When an ultrathin sheet of Hf₆S₁₀TeSe (biaxial strain ε_∥ = +2%) is calculated with PW91, the electron affinity is 5.08 eV. We ran DFT (PBEsol) on an ultrathin sheet of SnSSe and found that its electron affinity is 5.33 eV. We ran DFT-LDA on an ultrathin sheet of diantimony triselenide (Sb₂Se₃) and found that its electron affinity is 5.08 eV. We ran HSE06 hybrid DFT on an ultrathin sheet of Zr₂S₃Se and found that its electron affinity is 5.09 eV. We ran MS2 on an ultrathin sheet of Hf₃SeS₅ and found that its electron affinity is 5.12 eV. When an ultrathin sheet of Sb₂Se₂Te (biaxial strain ε_∥ = +0.75%) is calculated with revPBE+SOC (remark: doubtful), the electron affinity is 4.80 eV. When an ultrathin sheet of Bi₃GaSe₃Te₃ is calculated with DFT-LDA, the electron affinity is 5.23 eV. When an ultrathin sheet of SnPbSSe is calculated with DFT-LDA (remark: doubtful), the electron affinity is 3.68 eV. When an ultrathin sheet of GeYSbSe₄ is calculated with HSE06@PBE, the electron affinity is 4.39 eV. We ran r2SCAN meta-GGA on a sheet of Bi2S3 (+1% biaxial strain in its plane) and found that its electron affinity is 5.38 eV. When a sheet of GeCrTe3 (+0.8% biaxial strain in its plane) is calculated with rSCAN, the electron affinity is 4.60 eV. We ran HSE06 hybrid DFT on an ultrathin sheet of Sn₃GeS₈ (uniaxially strained by +2% along a shortest lattice vector) and found that its electron affinity is 5.28 eV. When an ultrathin sheet of Hf₂Se₃S is calculated with r2SCAN meta-GGA, the electron affinity is 5.03 eV. We ran DFT-LDA on a sheet of GaI3 and found that its electron affinity is 4.85 eV. We ran DFT-LDA on an ultrathin sheet of diantimony tritelluride (Sb₂Te₃) (biaxial strain ε_∥ = -1.5%) and found that its electron affinity is 4.18 eV. We ran HSE06@PBE on a sheet of In2GaSe2S (-0.75% uniaxial strain along a shortest lattice vector) and found that its electron affinity is 4.05 eV. We ran r2SCAN meta-GGA on an ultrathin sheet of WMoO₆ (uniaxially strained by +2.4% along a shortest lattice vector) (remark: doubtful) and found that its electron affinity is 7.14 eV. We ran DFT (PBEsol) on a sheet of HfZrSe6 (+1% biaxial strain in its plane) (remark: doubtful) and found that its electron affinity is 4.96 eV. When an ultrathin sheet of WMoTe₄ is calculated with r2SCAN+SOC, the electron affinity is 3.83 eV. We ran DFT (PBEsol) on a sheet of AsSbSe2Te (remark: doubtful) and found that its electron affinity is 4.49 eV. When a sheet of ZrSe2 is calculated with DFT (PBEsol), the electron affinity is 5.20 eV. We ran PBE+SOC on a sheet of VReS4 and found that its electron affinity is 4.44 eV. When a sheet of BiSbTe3 (+2.4% biaxial strain in its plane) is calculated with PBEsol+D3(BJ), the electron affinity is 4.57 eV. We ran HSE06 hybrid DFT on an ultrathin sheet of MnNiCl₄ and found that its electron affinity is 3.98 eV.